{"compound": "F on O's site in amorphous InGaZnO4 (cooled at 3 K/ps)", "system": "at an O site originally bonded to Ga at 1.89 Å, Ga at 1.89 Å, Ga at 1.92 Å", "method": "HSE06 hybrid DFT", "remark": "a learned potential made the glass; not checked against measurements; one site in one model; includes a lasting rearrangement of the glass", "energy change on filling the oxygen vacancy from ½F2 (charge 0 before and +1 after, Fermi level at the conduction band edge, negative if favourable) [eV]": -4.68, "energy change on filling the oxygen vacancy from ½F2 (charge +2 before and +1 after, Fermi level at the conduction band edge, negative if favourable) [eV]": -3.09}